## monoclinic ZrO2 (space group P21/c), F on O's site next to Ga on Zr's site, charge -1, spin 1/2, on the O site with 3 Zr at a mean 2.09 Å, about C1 symmetry, nucleus: Zr with 7 O at 2.03 to 2.30 Å, 3.44 Å from the atom with the most spin
PBEsol on HSE06 geometries results
remark: this charge is never the stable one; the isotropic part is numerically unsure by about 3 MHz; the isotropic part lacks core polarization
a_iso(⁹¹Zr): 5.71 MHz

## ordered Hf0.5Zr0.5O2 (space group #7), defect pair of strontium at the hafnium position and scandium at the hafnium position (SrHf–ScHf), polar orthorhombic phase, Hf and Zr in alternate (001) planes, charge 0, spin 1/2, about C1 symmetry, nucleus: Zr with 7 O at 2.02 to 2.32 Å, 2.12 Å from the atom with the most spin
PBEsol on HSE06 geometries results
remark: a lower, rearranged state exists; the isotropic part is numerically unsure by about 3 MHz; the isotropic part lacks core polarization
a_iso(⁹¹Zr): 10.5 MHz